formula  symmetry  functional  result
Co6Y12Li  Im-3, No. 204  DFT-r2SCAN  photon-energy span of the hyperbolic band 0.00 eV; C* 3; L* 78.1; redness (a*) 2; b* component in CIE L*a*b* color space -2; lowest plasma energy ħω_p over all polarisations 1.59 eV
Bi2SeS2  R-3m, No. 166  phonons at Γ and the response to a field (r²SCAN+rVV10)  zero-frequency dielectric constant ε(0) given to AMSET 58.1; ħω_po 26 meV